When trigonal MoAu5 [P-3m1, trigonal] is calculated with DFT (PBE), the density is 16.99 g/cc, the mean nearest-neighbour distance is 2.788 Å, the lattice parameter along the a axis is 4.643 Å, the lattice parameter c is 5.658 Å, the average distance d_avg from Mo to the 8 nearest atoms is 2.845 Å and the average distance d_avg from Au to the 8 nearest atoms is 2.838 Å.
We ran DFT (PBEsol) on orthorhombic ordered In0.5Ga0.5As [Pmc21, orthorhombic] and found that its density is 5.487 g/cc, its mean nearest-neighbour distance is 2.496 Å, its lattice parameter along the a axis is 4.128 Å, its b-axis length is 7.189 Å, its lattice parameter c is 6.820 Å and its average distance d_avg from As to the 4 nearest atoms is 2.544 Å.
We ran PBE+D3(BJ) on trigonal Mg2CdCl6 [P-31m, trigonal] and found that its density is 2.975 g/cc, its mean nearest-neighbour distance is 2.529 Å, its lattice parameter along the a axis is 6.406 Å, its lattice parameter c is 5.870 Å, its average distance d_avg from Mg to the 6 nearest atoms is 2.515 Å and its average distance d_avg from Cd to the 6 nearest atoms is 2.637 Å.
When monoclinic SnPb5Ge6Si8 [Pm, monoclinic] is calculated with DFT (PBE), the density is 5.511 g/cc, the mean nearest-neighbour distance is 2.534 Å, the lattice parameter along the a axis is 7.356 Å, the b-axis length is 4.282 Å, the lattice parameter c is 17.52 Å and the conventional unit cell angle β is 97.77 degrees.
When tetragonal ordered Al0.75Ga0.25Te [I422, tetragonal] is calculated with DFT (PBEsol), the density is 5.193 g/cc, the mean nearest-neighbour distance is 2.807 Å, the lattice parameter along the a axis is 8.015 Å, the lattice parameter c is 6.582 Å and the average distance d_avg from Al to the 4 nearest atoms is 2.873 Å.
When monoclinic InAlO3 [Cm, monoclinic] is calculated with DFT (PBEsol), the density is 5.675 g/cc, the mean nearest-neighbour distance is 1.898 Å, the lattice parameter along the a axis is 12.04 Å, the b-axis length is 3.137 Å, the lattice parameter c is 5.915 Å and the conventional unit cell angle β is 96.00 degrees.
When cubic ordered Sc0.75In0.25N [Pm-3m, cubic] is calculated with DFT (r2SCAN), the density is 5.414 g/cc, the mean nearest-neighbour distance is 2.272 Å, the lattice parameter along the a axis is 4.543 Å, the average distance d_avg from Sc to the 6 nearest atoms is 2.272 Å and the average distance d_avg from In to the 6 nearest atoms is 2.272 Å.
We ran DFT (PBE) on rhombohedral Bi4Sn3GeO14 [R-3m, rhombohedral] and found that its density is 8.219 g/cc, its mean nearest-neighbour distance is 2.106 Å, its lattice parameter along the a axis is 7.521 Å, its lattice parameter c is 18.42 Å, its average distance d_avg from Sn to the 6 nearest atoms is 2.095 Å and its average distance d_avg from Ge to the 6 nearest atoms is 1.960 Å.